amorphous In-Ga-Zn oxide (In:Ga:Zn = 1:4:1), O atom (bonded to 3 Ga and 1 Zn; 2.97 Å from the defect) at an O vacancy holding one H (charge -1; as H on metal; the missing O was bonded to 1 In, 2 Ga and 1 Zn; nearest metals Zn at 2.1 Å, In at 2.2 Å, Ga at 2.2 Å, Ga at 2.8 Å and Zn at 3.1 Å) by r2SCAN meta-GGA (remark: not checked against measurements; a learned potential made the glass; it may ionize in a larger cell; metals trap two of the electrons, and in HSE06 such forms are almost never as stable as charge +1; without the cell's charged background, about 0.2 eV higher per unit of positive charge; with the core hole its sign may differ) → initial-state ΔBE(O 1s) vs. the O mean in the defect-free film 0.37 eV, defect-induced initial-state shift in the O 1s binding energy of the same atom 0.26 eV